1. CsZnBP2O8 (P-1), at 300 K: r²SCAN lattice thermal conductivity in 100 nm grains 1.1 W/(m K), lattice thermal diffusivity 0.67 mm²/s, heat capacity weighted anharmonic linewidth percent of frequency 2.8
2. monoclinic Th(AsO<sub>4</sub>)F (C2/m, No. 12), at 300 K: r²SCAN lattice thermal conductivity in 100 nm grains 2.7 W/(m K), heat capacity weighted anharmonic linewidth percent of frequency 2.5
3. quadruple perovskite TbCu₃Fe₄O₁₂, at 600 K: r2SCAN+U lattice thermal conductivity in 100 nm grains 2.1 W/(m K), heat capacity weighted anharmonic linewidth percent of frequency 5.6
4. cubic Si (Ia-3, No. 206), at 300 K: r²SCAN (remark: metallic, and in good metals electrons carry most of the heat; the lattice part leaves out scattering by electrons, so may be too high) lattice thermal conductivity in 100 nm grains 14 W/(m K), four phonon percent of heat carrying phonons scattering 6
5. skutterudite IrP3 (Im-3), at 300 K: r²SCAN lattice thermal conductivity in 100 nm grains 12 W/(m K), isochoric heat capacity 2.08 MJ/(m³ K), heat capacity weighted anharmonic linewidth percent of frequency 0.26, cubic forces at classical thermal displacements percent of harmonic 10
6. trigonal Rb<sub>2</sub>PdC<sub>2</sub> (P-3m1, No. 164), at 300 K: r²SCAN lattice thermal conductivity in 100 nm grains 5.7 W/(m K), heat capacity weighted anharmonic linewidth percent of frequency 2.6
7. CuInO(PO4) (Pnma), at 300 K: r²SCAN lattice thermal conductivity in 100 nm grains 3.1 W/(m K), heat capacity weighted anharmonic linewidth percent of frequency 2.1
8. Cd3Al2Si3O12 (Ia-3d), at 300 K: r²SCAN lattice thermal conductivity in 100 nm grains 3.5 W/(m K), isochoric heat capacity 2.73 MJ/(m³ K), heat capacity weighted anharmonic linewidth percent of frequency 1.5, cubic forces at classical thermal displacements percent of harmonic 13
9. orthorhombic BaAl<sub>2</sub>O<sub>4</sub> (Ama2, No. 40), at 300 K: r²SCAN lattice thermal conductivity in 100 nm grains 2.0 W/(m K), heat capacity weighted anharmonic linewidth percent of frequency 5.4
10. C16H6O10Ti2 (I4122), at 300 K: r2SCAN+rVV10 lattice thermal conductivity in 100 nm grains 1.1 W/(m K), lattice thermal diffusivity 1.3 mm²/s, heat capacity weighted anharmonic linewidth percent of frequency 2.0